DFT results

* B substituting for Si at the Σ5 (210)[001] symmetric tilt grain boundary in diamond-cubic Si, charge 0, one solute atom per 0.99 nm²: DD-PBE0 (remark: not checked against measurements; a carrier is delocalized, so it depends on the cell's size; its electronic state is unsure) minimum segregation energy over all sites, relative to a substitutional site in bulk Si (negative if bound) -0.15 eV